Computed values

r²SCAN+U shifted to the HSE06 gap run on GaVO3 [P21/m] finished: 589 nm refractive index for polarization 5° off the c-axis = 1.95, refractive index at 589 nm in a direction 28° from the b axis = 2.03, refractive index at 589 nm in a direction 29° from the a axis = 2.03